Crystal & Space group & Case & Theory & Remark & Result \\
\hline
CeRhCd$_{2}$In$_{3}$ & P-4m2 & - & PBEsol & - & formation energy per atom -0.35 eV atom⁻¹ \\
ordered PbS$_{0.5}$Se$_{0.5}$ & P4/nmm & - & r2SCAN+rVV10 & without LO-TO splitting & highest phonon wavenumber at q = 0 (without LO–TO splitting) 185 cm-1 \\
CaAl$_{2}$HfO$_{6}$ & P4/mmm & - & MACE-MPA-0 (machine-learned potential) & - & formation energy per atom -3.04 eV atom⁻¹ \\
CMoN4Ti4 & Imm2 & - & SevenNet-0 (machine-learned potential) & - & compression modulus 279 GPa \\
Mn$_{2}$Co$_{5}$Pt & P4/mmm & - & LAK & - & total magnetic moment per atom 2.03 μ_B/atom \\
PtNi$_{4}$Zn$_{5}$ & C2/m & - & PBE & doubtful: it includes the strain energy of another functional's geometry & formation energy per atom -0.29 eV atom⁻¹ \\
B$_{2}$NP & P3m1 & - & PET-OMat-S (machine-learned potential) & - & wavenumber of the lowest-lying optical phonon at the Brillouin zone centre (negative if imaginary) 143.2 cm-1 \\
FeNiP$_{2}$Br$_{2}$ & Pm & -2.4% biaxial strain in the (001) plane & PBEsol & - & atomic volume 16.1 A^3/atom \\
KLaTi$_{2}$O$_{6}$ & P4/mmm & - & PET-OMAD-S+D3(BJ) (machine-learned potential) & - & total energy with respect to the Amm2-ordered phase 1.605 meV per atom \\
Na$_{2}$SO & P31m & - & PBE+D3(BJ) & - & harmonic mean of the directional hole effective masses 2.881 mₑ \\
ReMoO6 & P4mm & - & r2SCAN & - & formation energy per atom -1.90 eV atom⁻¹ \\
Al4Fe4NdNi4 & I4/mmm & - & PBE & - & atomic volume 13.7 A^3/atom \\